r2SCAN gives Y<sub>4</sub>O [Pm-3m] a density of electronic states at ε<sub>F</sub> of 0.77 per eV per atom.

r2SCAN gives MgPdSn2 [P21/m] a density of electronic states at ε<sub>F</sub> of 0.31 per eV per atom.

r2SCAN gives Y<sub>4</sub>Pt<sub>3</sub>Ag [R-3m] a density of electronic states at ε<sub>F</sub> of 0.58 per eV per atom.

r2SCAN predicts that LaMg<sub>2</sub>AuGa [I4mm] has a density of electronic states at ε<sub>F</sub> of 0.61 per eV per atom.